Simulation summary

Cs3GaO6Tl2 (space group No. 12) by r2SCAN (remark: doubtful) => hole mass (harmonic mean over directions) 1.805 m_e